Calculated properties

## amorphous-phase In₂O₃, In atom (bonded to 5 O; 2.72 Å from the defect) at an O vacancy (charge +2; the missing O was bonded to 3 In; nearest metals In at 2.2 Å, In at 2.6 Å, In at 2.7 Å, In at 3.4 Å and In at 3.7 Å)
LAK on r2SCAN geometries results
remark: such values missed their lab check, which had only other elements; a learned potential made the glass; includes a lasting rearrangement of the glass
C_Q(¹¹⁵In): 235 MHz

## a free-standing (110) film of 8 cation layers cut from tetragonal (P42/nmc) ZrO2, indexed on a 3.6 × 3.6 × 5.2 Å cell, with 2 H2O taken up on each face per 26 Å² cell
LDA on r2SCAN+rVV10 geometries results
remark: not checked against measurements
E − E_ref (ref.: bulk monoclinic P21/c with isolated H₂O at 0 K): -74.7 meV per cation
parent bulk phase energy with the monoclinic (P21/c) bulk set to zero: 54.7 meV per cation

## a-InGaZnO (In:Ga:Zn = 1:3:6), 10 O atoms (those within 4 Å of the defect) at interstitial H (charge -1; as H on metal; nearest metals Ga at 1.6 Å, Zn at 2.0 Å, Zn at 2.1 Å, Zn at 3.2 Å and Zn at 3.3 Å)
DFT (r2SCAN) results
remark: not checked against measurements; a learned potential made the glass; usually not the lowest form at this charge; without the cell's charged background, about 0.2 eV higher per unit of positive charge
initial-state contribution to the mean oxygen 1s binding-energy shift from the same atoms in the absence of the defect: -0.25 eV

## CH₃CHCH adsorbed on the Si-terminated CoSi₂(111) surface
RPBE//rev-vdW-DF2 results
remark: the same calculation in rev-vdW-DF2 missed its lab check
E_f (vs. CH₄(g), H₂(g)): 3.21 eV

## CCHCHCCHCC on the (211) surface of rhodium
rev-vdW-DF2 results
adsorbate net charge from Bader charge analysis: -1.05 e
ΔΦ_ads at an area of 1.07 nm² per adsorbate: -0.52 eV
upper end of the adsorbate's harmonic vibrational spectrum: 3008 1/cm

## Si (silicon), substitutional S, net magnetization 1 μB (q = +1), 0 μB (q = 0)
DFT (r2SCAN) results
remark: such values missed their lab check
luminescence band width at 0 K for capture of an electron by the defect with charge +1: 0.06 eV
emission linewidth at 0 K for hole capture by the 0 charge state: 0.06 eV

## Pt_6 cluster supported on a WSe₂ monolayer, no chemical reaction with the support
HSE06+D3(BJ)//r2SCAN+rVV10 results
remark: the same calculation in r2SCAN+rVV10 missed its lab check; the program warned about an electronic state
energy of the heaped or upright form less the flat-lying form: -1.20 eV

## gaseous dichlorobis(cyclopentadienyl)titanium (TiCp2Cl2), Ti atom (bonded to 2 Cl and 10 C), isolated molecule
PBEsol ΔSCF on r2SCAN+rVV10 geometries results
remark: less sure for a transition metal in a compound
ΔE_B(Ti 2p3/2) relative to Ti bound to 4 Cl in TiCl₄(g): -2.31 eV